Compound & Symmetry & System & Functional & Remark & Result \\
\hline
CuAl2O4 & I4_1/amd, no. 141 & - & DFT-r2SCAN & - & vibrational contribution to the free energy at 50 K 81 meV atom⁻¹; vibrational contribution to the free energy at 100 K 80 meV atom⁻¹; vibrational contribution to the free energy at 200 K 74 meV atom⁻¹; vibrational contribution to the free energy at 298 K 63 meV atom⁻¹; vibrational contribution to the free energy at 600 K -6 meV atom⁻¹; vibrational contribution to the free energy at 1000 K -150 meV atom⁻¹ \\
ordered Mg0.5Hg0.5S & P3m1, no. 156 & n-type conduction & r²SCAN + SOC & - & Seebeck coefficient at 600 K and a carrier concentration of 1e+18 cm⁻³ -351 μV K⁻¹; Seebeck coefficient at 600 K and a carrier concentration of 1e+19 cm⁻³ -168 μV K⁻¹; Seebeck coefficient at 600 K and a carrier concentration of 1e+20 cm⁻³ -54 μV K⁻¹ \\
ordered Ba1.5Sr0.5Ge & Ibam, no. 72 & - & HSE06 + SOC & - & intrinsic S at room temperature -198 μV K⁻¹; intrinsic S at 600 K -93 μV K⁻¹; intrinsic S at 900 K -47 μV K⁻¹ \\
MnPSe4 & C2/m, no. 12 & at 600 K & r²SCAN+rVV10 & - & phonon frequency at 50% of cumulative κ_lat (grain size 100 nm) 64 cm-1; phonon frequency at 90% of cumulative κ_lat (grain size 100 nm) 136 cm-1 \\
hilgardite-1A (Ca2B5O9Cl·H2O) & P1 & - & DFT-r2SCAN & without LO-TO splitting & highest Γ-point phonon frequency 3642 cm-1 \\
ordered Ga0.25Al0.75N & Pm, no. 6 & at 300 K & DFT-r2SCAN & - & Λ_median of heat-carrying phonons 520 nm; median group velocity of heat-carrying phonons 5.2 km/s; median phonon scattering time for heat-carrying modes 92 ps \\
MnWO4 & P2/c & at 600 K & r²SCAN+U & - & median group velocity of heat-carrying phonons along the direction of highest thermal conductivity 2.0 km/s; τ_median of heat carriers along the axis of largest κ 3.0 ps \\
SiSeS & P2_1/c, no. 14 & p-type transport & HSE06 + SOC & - & peak thermoelectric power factor per relaxation time at room temperature 21 ×10¹⁰ W/(m K² s); peak thermoelectric power factor per relaxation time at 600 K 26 ×10¹⁰ W/(m K² s); peak thermoelectric power factor per relaxation time at 900 K 27 ×10¹⁰ W/(m K² s) \\
Ca[B(OH)4]2 & P-1 & - & r²SCAN+rVV10 and r²SCAN & - & frequency of the most intense IR-active phonon 3285 cm-1; integrated intensity of the strongest infrared absorption band 2588 km/mol; total infrared intensity 17580 km/mol; largest ω_LO among the polar modes 3760 cm-1 \\
BaSrZnS3 & Pnma & at 600 K & r²SCAN+rVV10 & - & size of cubic forces relative to harmonic forces in per cent for classical thermal motion 27; percentage of the inverse lifetime of heat-carrying phonons due to four-phonon collisions 9; percentage contribution of tunneling to thermal conductivity 16 \\
BaAu2Te2 & I4_1/amd, no. 141 & - & r²SCAN + SOC & - & undoped conductivity σ divided by scattering time τ at 600 K 4.6e-05 ×10¹⁸ per Ω m s; undoped conductivity σ divided by scattering time τ at 900 K 0.0045 ×10¹⁸ per Ω m s \\
TiSi2O6 & C2/c, no. 15 & n-type conduction & r²SCAN + SOC & The electrons are so heavy that they may hop rather than move in bands, which the calculation assumes & peak thermoelectric power factor per relaxation time at room temperature 7.7 ×10¹⁰ W/(m K² s); peak thermoelectric power factor per relaxation time at 600 K 7.2 ×10¹⁰ W/(m K² s); peak thermoelectric power factor per relaxation time at 900 K 6.6 ×10¹⁰ W/(m K² s) \\
Mg2HgZn2Se5 & I-4m2, no. 119 & - & r²SCAN+rVV10 & - & √⟨u²⟩ per Cartesian component for Mg at 0 K 0.060 Å; √⟨u²⟩ per Cartesian component for Hg at 0 K 0.047 Å; √⟨u²⟩ per Cartesian component for Zn at 0 K 0.050 Å; √⟨u²⟩ per Cartesian component for Se at 0 K 0.045 Å \\
CuAl5Te8 & C2, no. 5 & - & r²SCAN+rVV10 and r²SCAN & signs depend on the cell's orientation & piezoelectric stress coefficient e14 0.02 C/m²; piezoelectric stress coefficient e16 -0.04 C/m²; piezoelectric stress coefficient e21 -0.08 C/m²; piezoelectric stress coefficient e22 0.02 C/m²; piezoelectric stress coefficient e23 0.07 C/m²; piezoelectric stress coefficient e25 0.01 C/m² \\
Ti5As3 & Pnma, no. 62 & - & DFT-PBEsol & - & energy of the highest-frequency phonon mode 42 meV \\
GaTe & R3m, no. 160 & - & r²SCAN and r²SCAN+rVV10 & - & largest ω_LO among the polar modes 287 cm-1 \\